Crystal & Space group & Method & Result \\
\hline
LiTi4N4 & I4/m & r²SCAN+rVV10 & bulk modulus 191 GPa \\
BiPd6Mg5 & Cmmm & r2SCAN & net moment 0.00 μB/atom \\
RhNiLa2 & Amm2 & r2SCAN & net moment 0.00 μB/atom \\
MnTiGe & P-62m & r2SCAN & volume 15.3 Å³/atom \\